{"compound": "an SnS-type monolayer of GeSe", "system": "at +1% biaxial strain, relaxed from a polar start", "method": "r2SCAN+rVV10", "remark": "not checked against measurements", "2D stress in the armchair direction (tensile positive) [N/m]": 0.36, "normal component of the 2D stress tensor along zigzag (tension-positive convention) [N/m]": 0.65}
{"compound": "ML SnSe (structure type: SnS)", "system": "initially polar structure relaxed at +4% zigzag strain and fixed armchair cell length", "method": "LDA", "remark": "not checked against measurements; the polar form is unstable; another form is lower than the polar one", "2D stress in the armchair direction (tensile positive) [N/m]": 0.95, "normal component of the 2D stress tensor along zigzag (tension-positive convention) [N/m]": 1.96}
{"compound": "an SnS-type monolayer of SnTe", "system": "at +2% strain along the armchair axis with the other axis held, relaxed from a polar start", "method": "r2SCAN+rVV10", "remark": "not checked against measurements", "2D stress in the armchair direction (tensile positive) [N/m]": 0.38, "normal component of the 2D stress tensor along zigzag (tension-positive convention) [N/m]": 0.33}
{"compound": "ML GeS (structure type: SnS)", "system": "biaxial strain of +4%, optimized from a polar starting geometry", "method": "r²SCAN", "remark": "not checked against measurements", "2D stress in the armchair direction (tensile positive) [N/m]": 1.00, "normal component of the 2D stress tensor along zigzag (tension-positive convention) [N/m]": 2.16}